Simulation summary

Compound  Space group  Functional  Isotropic aggregate VS [km s⁻¹]  θD from elastic constants [K]
Sc4NiPd3Sb4  P-43m  GGA-PBEsol  2.789  340.0
InAl2P2As  P3m1  GGA-PBEsol  3.187  372.9